Computed values

crystal, symmetry, method, remark, result
Mo2W3, Fmmm, PBE, -, density of states within about 0.2 eV of the Fermi energy 0.548 states/eV per atom
Co2GePd2Si, P-6m2, LDA, not the ground state, density of states within about 0.2 eV of the Fermi energy 0.697 states/eV per atom; DOS spin polarization near E_F -17.83 %; largest atomic spin magnetic moment 0.304 μ_B